First-principles data

Q: What does r²SCAN give for CdZn5S5Se (space group P3m1)?
A: The computed Eg is 1.80 eV.

Task: estimate the r²SCAN result for CdZn3Se3Te (space group Pmm2).
Answer: computed Eg 1.30 eV

Task: estimate the HSE06 result for BeCl2 (space group I-42d).
Answer: computed Eg 7.91 eV

Q: What does HSE06 give for Zr2CN (space group P4mm)?
A: The computed Eg is 0.00 eV.

Q: What does HSE06 give for ScAl3C3 (space group P63/mmc)?
A: The computed Eg is 0.75 eV.

Q: What does HSE06 give for BaMgZnGa2 (space group I-4m2) (-1% uniaxial strain along [110])?
A: The computed Eg is 0.00 eV.

Q: What does vdW-DF-cx give for SbSeCl (space group C2/m)?
A: The computed Eg is 0.69 eV.

Task: estimate the PBEsol result for BeCdZn3Se5 (space group Imm2).
Answer: computed Eg 1.28 eV

Task: estimate the GFN1-xTB (tight binding) result for GeSi6C7 (space group I-4m2) (in the SnSi6C7 lattice).
Answer: computed Eg 1.98 eV

Q: What does HSE06 give for Cd5Sn3Se8 (space group R-3m) (+3% biaxial strain in the (0001) plane)?
A: The computed Eg is 0.00 eV.

Task: estimate the HSE06 result for Zn2SnO4 (space group I-42m).
Answer: computed Eg 2.73 eV

Task: estimate the B3PW91 result for Al2AsBi (space group R3m) (in the Al2AsSb lattice).
Answer: computed Eg 1.00 eV